- thermal ALD of Mo2N on Mo/N-terminated β-Mo2N(001) from Mo((CH3)3CN)2(N(CH3)2)2, then H2, then NH3, doses: 10 Pa for 2 s then 100 Pa for 10 s then 100 Pa for 10 s, with 5 s purges: a mean-field microkinetic model on optB88-vdW//rev-vdW-DF2 (worse than guessing on published processes) (remark: this model missed its lab check; the model lacks some of a nitride's states, so a lack of growth may be false; the model has no sink for the precursor's carbon, so any that stays limits growth; saturation is unsure, as dense layers rebuild the surface; no growth of Mo2N, with solid C favoured; that may be false, as this functional puts deposition too far uphill) net Mo atom uptake per ALD cycle at 100 °C 0.00 atoms/nm², net N atom uptake per ALD cycle at 100 °C 0.00 atoms/nm², net Mo atom uptake per ALD cycle at 200 °C 0.00 atoms/nm², net N atom uptake per ALD cycle at 200 °C 0.00 atoms/nm², net Mo atom uptake per ALD cycle at 300 °C 0.00 atoms/nm², net N atom uptake per ALD cycle at 300 °C 0.00 atoms/nm²
- MgO/ZnO superlattice (rock salt, (111) orientation), alternating 1 and 1 cation layers, zero-stress cell, space group R3̄m, pseudocubic axes a ≤ b ≤ c, single domain, 0 K, constant strain: LDA (remark: not checked against measurements; r2SCAN+rVV10 misses the rise in permittivity seen in real (Be,Mg)O films) dielectric constant κ normal to the layers, averaged over the field range ±1 MV/cm 13.6, ΔP⊥ at an out-of-plane field of 1 MV/cm 1.11 μC/cm2, out-of-plane ESD at 1 MV/cm 0.56 J/cm³
- aminated monoclinic HfO₂(001) with 3.8 × 10¹⁴ cm⁻² bridging NH₂ and 3.8 × 10¹⁴ cm⁻² bridging OH, O atom (in C6O6W; bonded to C, and to 2 Hf of the surface) of reacted W(CO)6 (turned into C6H2NO6W (with NH2 from the slab, on Hf)), adsorbate coverage of 0.95 per nm²: PBEsol ΔSCF on r2SCAN+rVV10 geometries (remark: its lab check passed, but had no case like this; the surface is metastable, as it has a lower form; other products may be lower) O 1s binding energy (referenced to the vacuum level of the adsorbate-free surface, calibrated to one measured line) 536.39 eV, ΔBE(O 1s) vs. the substrate peak 1.58 eV
- La segregant at the N-terminated Cu(111)/TiN(111) coincidence interface, 1 solute per 0.66 nm², 4:3 surface unit cell match, twist angle 30°, TiN strain -2.4% and -2.4%: PBEsol (remark: not checked against measurements; an idealized interface, with no sites tried inside the TiN; may depend strongly on the coverage; the two sides sheared, so it depends on the coverage) segregation energy at the most stable site, relative to a substitutional site in bulk Cu (negative = favorable segregation) -2.00 eV